r²SCAN run on Mn₂PtRh (I4/mmm) finished: unscreened Drude plasma energy = 3.86 eV, lowest bare plasma energy over all polarisations = 3.24 eV, lowest-energy plasmon = 21.73 eV, solar absorptance of an opaque sample = 40 %, daylight transmission at 10 nm thickness = 9 %, spectral width of the indefinite-permittivity range = 0.00 eV
r²SCAN run on DyZn₃ (Pnma) finished: real part of the dielectric constant at a wavelength of 633 nm = -1.4, imaginary part of the relative permittivity at 633 nm = 20
r²SCAN run on LaRuSn₂ (Cmcm) finished: ⟨q_Bader⟩(La) = 1.54 e, ⟨q_Bader⟩(Ru) = -1.06 e, ⟨q_Bader⟩(Sn) = -0.24 e
r²SCAN+rVV10 run on AuInSe₃Sn (Cmcm) finished: K/μ = 2.15, P-wave velocity VP = 3.22 km/s, shear-wave speed cs = 1.72 km/s, Debye-averaged speed of sound = 1.93 km/s, Debye temp. = 196 K, minimum phonon thermal conductivity = 0.43 W/m-K